Within HSE06 ΔSCF on r2SCAN+rVV10 geometries, a Si atom (bonded to N and 3 C) of intact adsorbed SiMe3(NMe2) on clean surface of InGaZnO4 in the amorphous phase (adsorbed at a surface density of 0.86 × 10¹⁴ per cm²) (remark: not checked against measurements; one small patch, and a learned potential made the glass) is found to have a core-level Si 2p3/2 binding-energy shift (relative to Si bonded to N and 3 C in gaseous SiMe3(NMe2)) of 0.93 eV.
The reaction C6H11O* + H* → C6H12O at a full inhibitor layer of 3-hexyne (bound by hexyne + H* → C6H11*; 2.8 per nm²) on Cu2O(100) slab with 5.6 bridge-bonded OH per nm² (native Cu oxide model) (A = 1.43 nm² per cell) was studied in optB88-vdW//r2SCAN+rVV10 (remark: r2SCAN+rVV10 missed its lab check on layers' densities and losses), where its activation barrier equals 1.44 eV, its reaction energy (to the adsorbed products) equals 1.42 eV, its reaction energy (to the separated products) equals 2.96 eV and its desorption energy of the gaseous product equals 1.55 eV.
the reaction [Ga(C3H3O4)(H2O)5]²⁺ ⇌ [Ga(C3H2O4)(H2O)4]⁺ + H2O + H⁺ in aqueous solution (ligand, in any protonation state: malonate) was studied in r2SCAN-D4/SMD//B3LYP-D4 with no outer waters and a literature proton hydration energy (remark: the same calculation in ωB97M-V/SMD missed its lab check; the method's mean absolute error on like measurements is 4.0 log units), where its pKa at 25 °C equals -3.3.
Within optB88-vdW//rev-vdW-DF2, the reaction MoCl4* → MoCl3* + Cl* on Mo(110) precovered with 14.3 Zn per nm² (1.12 nm² cell) (remark: the same calculation in rev-vdW-DF2 missed its lab check on clean surfaces' barriers) is found to have an activation barrier from the adsorbed reactant of 0.61 eV, an energy of the transition state relative to the gas-phase reactant of -1.64 eV and an energy of the transition state less that on the clean surface, both relative to the gas of 3.84 eV.
One impact of a neutral 35 eV Ar atom on bare W(110) surface (impact along the surface normal, target point offset 0.1 Å from the highest W, initial lateral distances 0.10 Å to top W and 1.48 Å to subsurface W (2.1 Å deep), substrate temperature 0 K, at the time of maximum force on the incident particle) was studied in r2SCAN molecular dynamics (remark: one trajectory, not a mean), where its force on the projectile equals 109.3 eV/Å, its distance from the projectile to the nearest W atom equals 1.43 Å, its depth of the projectile (below the host's highest atom, negative above it) equals -1.36 Å and its kinetic energy of the projectile equals 0.30 eV.
Within RPBE//r2SCAN+rVV10, the reaction Al* + 3 F* + 2 CH4(g) → Al vacancy + AlF(CH3)2(g) + 2 HF(g) at a top Al atom (originally bonded to 3 F and 3 O) on fluorinated α-Al2O3(0001), θ(F) = 10.2 nm⁻² (restructured surface, 1.37 nm² supercell) (remark: r2SCAN+rVV10 missed its lab check on which materials etch; the starting site has a lower form; the surface has many rebuilt forms, and lower ones may exist) is found to have an overall reaction energy per atom removed of 6.39 eV.
A Ga atom (bonded to 4 O; 2.35 Å from the defect) at interstitial H (charge +1; as a hydroxyl; nearest metals Ga at 2.4 Å, In at 2.6 Å, In at 2.9 Å, Zn at 3.0 Å and Ga at 3.1 Å) in amorphous In-Ga-Zn oxide (In:Ga:Zn = 2:3:1) was studied in LAK on r2SCAN geometries (remark: such values missed their lab check; a learned potential made the glass; includes a lasting rearrangement of the glass), where its quadrupole coupling C_Q of ⁷¹Ga equals 16.8 MHz.
Within HSE06, O vacancy with 2 added H atoms near the amorphous HfO2/amorphous InGaZn4O7 interface (distance from interface 1 into the amorphous InGaZn4O7: 0.6 Å) (remark: one site in one model; one charge is only metastable; the glass itself may hold the carrier; this method missed its lab check) is found to have a transition level above valence band of amorphous InGaZn4O7 (+2/0) of 3.29 eV.
Within r2SCAN ΔSCF on r2SCAN+rVV10 geometries, a C atom (in C3H9Al; bonded to 3 H and Al; C-Al 2.03 Å) of the adsorbed product of the step O-SiMe3* + Al2Me6 → O-Al2Me5* + SiMe4 (earlier: SiMe3(NMe2) binds at O-H and loses NMe2 as HNMe2) on α-cristobalite SiO2(101) with 4.9 single silanols per nm² (coverage 0.61 per nm²) (remark: its lab check passed, but had no case like this; the product may have lower forms) is found to have a core-level C 1s binding energy (from the vacuum level of the adsorbate-free surface, calibrated to one measured line) of 289.72 eV.
Within detailed balance with unit sticking on r2SCAN+rVV10//rev-vdW-DF2, cyclo[C(CHCH3)CHCHCHCH] adsorbed on the mixed Ru/Si-terminated (110) surface of CsCl-type RuSi (remark: the same calculation in rev-vdW-DF2 missed its lab check on binding energies) is found to have a log10 of the desorption rate constant in s⁻¹ (200 °C) of -0.6, a log10 of the desorption rate constant in s⁻¹ (300 °C) of 2.7 and a log10 of the desorption rate constant in s⁻¹ (400 °C) of 5.0.
Within a collision-limit estimate on PBE0-D3(BJ), the gas-phase reaction In(allyl) → In + allyl (remark: not checked against measurements; spin-orbit coupling is treated only roughly) is found to have a log10 of an upper bound on the high-pressure rate constant in s⁻¹ (200 °C) of -3.8, a log10 of an upper bound on the high-pressure rate constant in s⁻¹ (300 °C) of -0.4 and a log10 of an upper bound on the high-pressure rate constant in s⁻¹ (400 °C) of 2.0.
Within HSE06, interstitial O near the interface of amorphous HfO2 on amorphous In3GaZn2O8 (2.8 Å into the amorphous HfO2 from interface 1, bonded to 3 Hf + 1 O at charge +2, bonded to 3 Hf at charge -2) (remark: one site in one model; one charge is only metastable; the glass itself may hold the carrier; the defect moves or rebonds away from this site; a charge may be bound only by the small cell; this method missed its lab check; includes rebonding) is found to have a vertical level above valence band of amorphous In3GaZn2O8 (charge +1 to 0) of 1.15 eV, a relaxation energy after the vertical transition (charge +1 to 0) of 1.51 eV and a mass-weighted displacement ΔQ between the charge states (+1/0) of 5.3 amu^½ Å.
A B atom (bonded to 3 F, and to O of the surface) of intact adsorbed BF3 on TiN(111), with a full layer of O in the places of the next N, and H on one O in three (coverage 1.08 per nm²) was studied in PBEsol ΔSCF on r2SCAN+rVV10 geometries (remark: not checked against measurements; an idealized termination), where its core-level B 1s binding-energy shift (relative to B bonded to 3 F in gaseous BF3, after adding the adsorbate-free surface's work function) equals -5.17 eV.
the reaction CH2CH* + O* → CH2C* + OH* on Ru(10-11) was studied in optB88-vdW//rev-vdW-DF2 (remark: not checked against measurements), where its reaction energy (each species adsorbed separately) equals -0.01 eV.
Within HSE06//r2SCAN+rVV10, the reaction O(surface) + F2(g) → 2 F(surface) + 1/2 O2(g) on fluorinated wurtzite ZnO(0001) (5.6 bridging F/nm²) after substitution of 5.5 O/nm² by 2 F each (surface area of 1.08 nm² per cell) (remark: not checked against measurements; the polar slab has an unscreened field) is found to have a mean reaction energy (from zero up to this coverage) of -4.74 eV.
Zr(CH3)2Cp adsorbed on Si-terminated ZrSi2(021) (axes c < a < b) was studied in rev-vdW-DF2 (remark: this method missed its lab check), where its formation energy (against Zr(s), CH4(g) and H2(g)) equals 4.32 eV.